DFT results

- ScPdP [Pnma, No. 62], neutral antisite palladium on the scandium sublattice (Pd_Sc), relative to the pure elements, supercell of 24 atoms: PBEsol E_form 3.2 eV
- Mg2CuGaSe4 [I-42m, No. 121], sulfur substitutional on selenium (S_Se), 1-in-20 replacement: HSE06 energy of substitution -0.2 eV
- (100) Sr2ScO3F surface [P4/nmm, No. 129], film thickness 6.0 Å: r2SCAN surface energy 0.9 J m⁻²
- HfZrTi3N5 [R3m, No. 160]: MACE-MPA-0 (machine-learned potential) heat of formation -1.8 eV/atom
- (111) Mn8N surface [Fm-3m, No. 225], film thickness 16.5 Å: BEEF-vdW (remark: doubtful) mean density of states in a window of roughly ±0.2 eV centred on E_F 0.801 states/eV per atom, spin polarization near E_F -32.83 %, largest atomic spin magnetic moment 2.950 μB
- SnPt2O6 [C2/m, No. 12]: mTASK (remark: doubtful) electron band mass 1.16 m0
- CuIn [P6/mmm], (10-10) surface, 6.1 Å film: PET-OMAD-S (machine-learned potential) surface energy 1.1 J m⁻²
- Mn2Pd9Al [P4/mmm, No. 123]: PBEsol cell parameter a 3.860 Å, c-axis lattice parameter 11.49 Å
- (100) Y3CuO surface [Cmcm, No. 63], film thickness 7.1 Å: HSE06 calculated VBM–CBM gap 0.0 eV
- Sr2MgIr4Ge3 [P-4m2, No. 115], zinc substitutional on magnesium (Zn_Mg), 1-in-4 replacement: HSE06 energy of substitution 0.1 eV
- (010) iron(II) niobate surface [C2/m, No. 12], film thickness 7.5 Å: r2SCAN calculated VBM–CBM gap 0.7 eV; vs expt.: bulk FeNb2O6 (columbite, Pbcn): optical gap 2.08 eV (Fe2+ to Nb5+ charge-transfer transition)
- Ta2Zn3Al3 [Pmmm, No. 47]: HSE06 mean density of states in a window of roughly ±0.4 eV centred on E_F 0.249 states/eV per atom